Simulation summary

Calculations on the 2D heterostructure MoSe2/PtTeS with r²SCAN+rVV10 with HSE06 band edges (remark: this method failed a lab check: barrier for holes) yield a valence band lineup (PtTeS measured from MoSe2) of -0.697 eV.